Q: What does HISS give for a •N≡Ga3 dangling bond with an added Cl, near the interface of Si₃N₄ on polar-face Al₀.₂₅Ga₀.₇₅N (interface 2 (Si₃N₄ on N-polar Al₀.₂₅Ga₀.₇₅N(0001̄)), 1.0 Å into the Al₀.₂₅Ga₀.₇₅N) (remark: one site in one model; a metastable level in HSE06; a lower structure may be missing; the passivant also bonds to other atoms; the passivant doesn't stay bonded at the defect; the defect moves or rebonds away from this site; the same calculation in HSE06 missed its lab check)?
A: The transition level above valence band of Al0.25Ga0.75N (0/-1) is 2.72 eV.